Computed values

* interstitial Ag in amorphous As2Se3, charge state q = -1, lowest-energy site per supercell, averaged over supercells: DFT-r2SCAN (remark: this method missed its lab check; a learned potential made the glass; the guest binds to a flaw of the glass in some cells) first-neighbour distance of the Ag atom 2.55 Å
* Pd in #225, Pd-site Ag impurity at the edge dislocation (b = 1/2⟨110⟩), Burgers vector b = 1/2⟨110⟩, ξ = ⟨112⟩, glide on (111), linear defect density of 1 per 9.5 Å: DFT-PBEsol d_NN(Ag) in the bulk 2.76 Å, q_Löwdin(Ag), bulk 0.42 e
* W in #229, W-site Ag impurity at the mixed dislocation (b = 1/2⟨111⟩, character angle 71°), Burgers vector b = 1/2⟨111⟩, ξ = ⟨111⟩, glide on (110), linear defect density of 1 per 8.2 Å: DFT-PBEsol d_NN(Ag) in the bulk 2.77 Å, q_Löwdin(Ag), bulk 0.62 e
* interstitial Ag in a-Si:H with 10 at.% H, charge state q = +1, lowest-energy site per supercell, averaged over supercells: DFT-r2SCAN (remark: this method missed its lab check; a learned potential made the glass) first-neighbour distance of the Ag atom 2.26 Å
* Ir in #225, Ir-site Ag impurity at the edge dislocation (b = 1/2⟨110⟩), Burgers vector b = 1/2⟨110⟩, ξ = ⟨112⟩, glide on (111), linear defect density of 1 per 9.4 Å: DFT-PBEsol shortest interatomic distance to Ag at the core 2.67 Å, Loewdin partial charge of the silver atom at the dislocation core 0.47 e, separation between the most favourable binding site and the centre of the dislocation core 3.5 Å, percentage excess in Voronoi volume at its preferred site in the pristine core 8.3 %
* Ti in #194, substitutional Ag on the Ti site at a prismatic ⟨a⟩ edge dislocation, Burgers vector b = 1/3⟨11-20⟩, dislocation line ∥ [0001], glide plane (1-100), defect spacing along the line 9.2 Å: DFT-PBEsol d_NN(Ag) in the bulk 2.85 Å, q_Löwdin(Ag), bulk 0.42 e